According to r2SCAN, BaAl₄O₇ (space group Pmn2₁, #31) has a k²_max (thickness-shear mode) of 5.3 %, a maximum clamped-film piezoelectric constant e_31,f of 0.54 C/m2 and a maximum harvesting FOM (e_31,f)²/(ε_0ε_r) of 3.2 GPa.

According to r2SCAN, BiGaO₃ (space group R3c, #161) (at T = 300 K) has a phononic part of the thermal conductivity for heat flow along the crystallographic a axis of 4.0 W m⁻¹ K⁻¹, a lattice thermal conductivity along [010] of 4.0 W m⁻¹ K⁻¹ and a κ_L along c of 4.6 W m⁻¹ K⁻¹.

At the r2SCAN level, Be₄TeO₇ (space group F4̄3m, #216) shows a most intense Raman peak of 814 cm-1, an area percentage of the strongest Raman peak of 72, a scattering efficiency per unit path length and solid angle of the strongest Raman peak of 250 ×10⁻⁹ per cm per sr, a total Raman scattering efficiency S of 350 ×10⁻⁹ per cm per sr and an average ion-clamped dielectric constant of 3.13.

At the r2SCAN level, TbCuB₅O₁₀ (space group Ibam, #72) (at T = 300 K) shows a frequency at which the normalised accumulated lattice thermal conductivity reaches 50% of 87 cm-1 and a frequency at which the normalised accumulated lattice thermal conductivity reaches 90% of 399 cm-1.